Computed values

NaCuSnS₃ (P2₁/m) | HSE06 | theoretical least direct gap: 0.88 eV | theoretical band gap with spin-orbit coupling: 0.87 eV | theoretical least direct gap with spin-orbit coupling: 0.88 eV